Calculated properties

| Formula | Space group | Method | Perceptual lightness L* | CIE a* | CIELAB b* | CIELAB chroma C* |
|---|---|---|---|---|---|---|
| Ba2In2Sb2P | #2 | r2SCAN+rVV10 | 73 | 1 | -1 | 1 |
| TiV8Mo3 | #156 | r²SCAN | 82 | -1 | 1 | 1 |
| CaNi3AlB | P6/mmm | r²SCAN | 78 | -1 | 13 | 13 |
| TiRhIrGa | #216 | r²SCAN | 75 | 0.00 | 5 | 5 |
| Cu2PS3 | #44 | r²SCAN | 59 | 6 | -8 | 9 |
| YMg8Zn4 | #139 | r²SCAN | 90 | 0.00 | 0.00 | 0.00 |
| ScRh5Ga4 | #123 | r²SCAN | 74 | 0.00 | 2 | 2 |
| YIrGa4 | #63 | r²SCAN | 81 | -1 | 3 | 3 |
| Hf5TiC6 | #12 | r²SCAN | 72 | 1 | 5 | 5 |
| TmCo2Ge2 | #139 | r²SCAN | 71 | 4 | -2 | 4 |
| YNi3Ga2 | #65 | r²SCAN | 79 | 0.00 | 10 | 10 |
| ScNi2RuB | #123 | r²SCAN | 80 | 0.00 | 6 | 6 |